| compound | space group | case | theory | remark | result |
|---|---|---|---|---|---|
| Pd2Si | P-62m | dissolved Zn, rich limits set by the pure elements or spontaneous vacancies, ignoring other compounds | r²SCAN | not checked against measurements; this route is in doubt | activation energy for interstitial diffusion at equilibrium under Pd-rich conditions, referenced to the most stable site 4.91 eV; activation energy for interstitial diffusion at equilibrium under Si-rich conditions, referenced to the most stable site 3.51 eV |
| CoSi2 | Fm-3m | dissolved Sb, rich limits set by the pure elements or spontaneous vacancies, ignoring other compounds | PBEsol on r²SCAN geometries | not checked against measurements; a lower, disordered structure isn't counted; this route is in doubt | activation energy for interstitial diffusion at equilibrium under Co-rich conditions, referenced to the most stable site 4.87 eV; activation energy for interstitial diffusion at equilibrium under Si-rich conditions, referenced to the most stable site 4.01 eV |
| pentatitanium trisilicide | P63/mcm | dissolved Ge, rich limits from the elemental reference phases or the onset of spontaneous vacancy formation, neglecting secondary compound phases | optB86b-vdW on r²SCAN geometries | not checked against measurements | activation energy for interstitial diffusion at equilibrium under Ti-rich conditions, referenced to the most stable site 4.04 eV; activation energy for interstitial diffusion at equilibrium under Si-rich conditions, referenced to the most stable site 2.42 eV |
| divanadium nitride | P-31m | dissolved Re, rich limits from the elemental reference phases or the onset of spontaneous vacancy formation, neglecting secondary compound phases | PBEsol on r²SCAN geometries | not checked against measurements | activation energy for interstitial diffusion at equilibrium under V-rich conditions, referenced to the most stable site 6.13 eV; activation energy for interstitial diffusion at equilibrium under N-rich conditions, referenced to the most stable site 7.82 eV |
| nickel disilicide | Fm-3m | dissolved Pd, rich limits from the elemental reference phases or the onset of spontaneous vacancy formation, neglecting secondary compound phases | RPBE on r²SCAN geometries | not checked against measurements | activation energy for interstitial diffusion at equilibrium under Ni-rich conditions, referenced to the most stable site 3.98 eV; activation energy for interstitial diffusion at equilibrium under Si-rich conditions, referenced to the most stable site 3.51 eV |
| TaN | P-62m | dissolved Ag, rich limits set by the pure elements or spontaneous vacancies, ignoring other compounds | RPBE on r²SCAN geometries | not checked against measurements; may not be converged with the cell's size; this route is in doubt | activation energy for interstitial diffusion at equilibrium under Ta-rich conditions, referenced to the most stable site 8.13 eV; activation energy for interstitial diffusion at equilibrium under N-rich conditions, referenced to the most stable site 10.09 eV |
| titanium disilicide | Cmcm | dissolved In, rich limits from the elemental reference phases or the onset of spontaneous vacancy formation, neglecting secondary compound phases | RPBE on r²SCAN geometries | not checked against measurements; a lower, disordered structure isn't counted; this route is in doubt | activation energy for interstitial diffusion at equilibrium under Ti-rich conditions, referenced to the most stable site 6.79 eV; activation energy for interstitial diffusion at equilibrium under Si-rich conditions, referenced to the most stable site 6.10 eV |
| tantalum hemicarbide | P-3m1 | dissolved Nb, rich limits from the elemental reference phases or the onset of spontaneous vacancy formation, neglecting secondary compound phases | r²SCAN | not checked against measurements; a lower, disordered structure isn't counted; this route is in doubt | activation energy for interstitial diffusion at equilibrium under Ta-rich conditions, referenced to the most stable site 11.00 eV; activation energy for interstitial diffusion at equilibrium under C-rich conditions, referenced to the most stable site 12.10 eV |
| titanium carbide | Fm-3m | dissolved Rh, rich limits from the elemental reference phases or the onset of spontaneous vacancy formation, neglecting secondary compound phases | PBEsol on r²SCAN geometries | not checked against measurements | activation energy for interstitial diffusion at equilibrium under Ti-rich conditions, referenced to the most stable site 6.10 eV; activation energy for interstitial diffusion at equilibrium under C-rich conditions, referenced to the most stable site 6.77 eV |
| tantalum disilicide | P6222 | dissolved Os, rich limits from the elemental reference phases or the onset of spontaneous vacancy formation, neglecting secondary compound phases | PBEsol on r²SCAN geometries | not checked against measurements | activation energy for interstitial diffusion at equilibrium under Ta-rich conditions, referenced to the most stable site 4.34 eV; activation energy for interstitial diffusion at equilibrium under Si-rich conditions, referenced to the most stable site 6.09 eV |
| Nb2N | P-31m | dissolved Li, rich limits set by the pure elements or spontaneous vacancies, ignoring other compounds | PBEsol on r²SCAN geometries | not checked against measurements | activation energy for interstitial diffusion at equilibrium under Nb-rich conditions, referenced to the most stable site 3.69 eV; activation energy for interstitial diffusion at equilibrium under N-rich conditions, referenced to the most stable site 5.30 eV |
| ditantalum nitride | P-31m | dissolved Sb, rich limits from the elemental reference phases or the onset of spontaneous vacancy formation, neglecting secondary compound phases | PBEsol on r²SCAN geometries | not checked against measurements | activation energy for interstitial diffusion at equilibrium under Ta-rich conditions, referenced to the most stable site 5.86 eV; activation energy for interstitial diffusion at equilibrium under N-rich conditions, referenced to the most stable site 7.44 eV |
| tungsten | Pm-3n | dissolved Fe | PBEsol on r²SCAN geometries | the same calculation in r2SCAN missed its lab check | Q_int (equilibrium, from the most stable site) 4.94 eV |
| ditungsten carbide | P-31m | dissolved Mn, rich limits from the elemental reference phases or the onset of spontaneous vacancy formation, neglecting secondary compound phases | PBEsol on r²SCAN geometries | not checked against measurements; this route is in doubt | activation energy for interstitial diffusion at equilibrium under W-rich conditions, referenced to the most stable site 4.64 eV; activation energy for interstitial diffusion at equilibrium under C-rich conditions, referenced to the most stable site 4.75 eV |
| dinickel silicide | Pnma | dissolved Fe, rich limits from the elemental reference phases or the onset of spontaneous vacancy formation, neglecting secondary compound phases | RPBE on r²SCAN geometries | not checked against measurements | activation energy for interstitial diffusion at equilibrium under Ni-rich conditions, referenced to the most stable site 3.77 eV; activation energy for interstitial diffusion at equilibrium under Si-rich conditions, referenced to the most stable site 4.11 eV |